* atomic F on the Si-terminated C54-TiSi2(111) surface, axes a < b < c, the most weakly bound atom of an adsorbed layer of 4.4 F atoms/nm² (3 per cell), with the others left on the surface, most stable site: rev-vdW-DF2 (remark: the clean surface is partly reconstructed; metastable, as a structure with another adatom moved lies lower) F z-coordinate relative to the top atoms of the clean slab (positive towards vacuum) 1.82 angstrom, closest fluorine–silicon contact distance 1.64 angstrom, distance from F to its nearest F neighbor in the adlayer 4.78 angstrom, AIM atomic charge q_F -0.84 e